DFT results

Co$_4$Gd$_4$Ge$_7$ (space group I4/mmm)
functional: PBE+U
heat of formation: -0.5 eV/atom

B$_6$C$_2$Mn$_6$Nb$_7$ (space group P6/m)
functional: PBE
heat of formation: -0.5 eV/atom